Computed values

formula, symmetry, system, functional, remark, surface energy [J/m2]
Mn5Ga2Si, I4/mmm, (116) surface, r²SCAN, -, 1.62
Nb2Cr2C3 (130), Cmcm, -, r²SCAN, -, 1.97
Ta3N (11-22), P6322, -, r²SCAN, -, 2.73
MnFeGa2 (111), P4/mmm, -, r2SCAN+rVV10, -, 1.53
LiYB12, Fm-3m, (221) surface, r²SCAN, -, 2.18
LaYO2(O2), P21/m, (11-2)-oriented surface, r²SCAN, -, 0.93
Tm3MgIr4 (01-18), R-3m, -, r²SCAN, -, 1.82
Rh2HfSi (130), Cmcm, -, r²SCAN, -, 1.88
Sc6Ni5, Immm, "(123) surface, no spin", r²SCAN, -, 1.43
Na2AgP, Cmcm, (110) surface, r2SCAN+rVV10, -, 0.56
CuSnON (012), Pmc21, -, r²SCAN, -, 0.82
CdSnSbP (10-1), Cc, -, r²SCAN, -, 0.48
Zr3VFe8 (11-20), R3m, -, r²SCAN, -, 2.42
Sr3BiN, Pm-3m, (110) surface, r2SCAN+rVV10, may be polar, 1.39
ScMgSbTe, P63mc, (10-13) surface, r2SCAN+rVV10, may be polar, 0.78
ZrSnSe4 (0001), P-3m1, -, r2SCAN+rVV10, -, 0.15
stannic selenide (101), I-42d, -, r2SCAN+rVV10, -, 0.44
PbLu2Se4 (101), Pnma, -, r²SCAN, -, 0.59
GeSb2S4, R3m, (0001) surface, r2SCAN+rVV10, -, 0.17
Hf6NiSb2, P-62m, "(11-21) surface, no spin", r²SCAN, -, 1.78
CoAl6 (221), Cmcm, no spin, r²SCAN, -, 1.04
thortveitite-type dicalcium diarsenate (001), -, -, r²SCAN, -, 0.76
Nb4Ru, R-3m, (0001) surface, r²SCAN, -, 2.54
TmCoSi2, Cmcm, "(110) surface, no spin", r²SCAN, -, 1.69